1. first intermediate in the aqueous cleavage of the Si-Sn bond of Si(OH)3-SnH3 (a cluster model of SiGeSn) by F⁻, 3 further explicit waters, etchant at 1 mol/L, associative path; at this point: adduct: B3LYP-D4/C-PCM d(Si–Sn) for the bond to the leaving group 2.778 Å, new Si–F bond length 1.712 Å, angle θ between the newly formed bond and the bond to the leaving group (LG) 174 degrees
2. the first transition state in the aqueous cleavage of the Si-Sn bond of Si(OH)3-SnH3 (a cluster model of SiGeSn) by OH⁻, 3 further explicit waters, etchant at 1 mol/L, associative path; at this point: Si-O forms and H transfer: B3LYP-D4/C-PCM d(Si–Sn) for the bond to the leaving group 2.561 Å, imaginary-mode frequency ν$_i$ (magnitude) 140 cm-1, d(Si–O) of the forming bond 2.460 Å, attack angle relative to the bond to the leaving group 78 degrees
3. first transition state in the aqueous oxidation of the Si-Sn bond of SiH3-SnH3 (a cluster model of SiGeSn) by HO2⁻, 3 further explicit waters, etchant at 1 mol/L, multistep oxidation; at this point: Si-O forms: B3LYP-D4/C-PCM d(Si–Sn) for the bond to the leaving group 2.567 Å, imaginary-mode frequency ν$_i$ (magnitude) 78 cm-1, d(Si–O) of the forming bond 2.370 Å, attack angle relative to the bond to the leaving group 80 degrees